DFT results

DFT-HSE06 predicts that K2Na3LiNi2O4 (C222) has a formation energy from the elements of -1.23 eV/atom.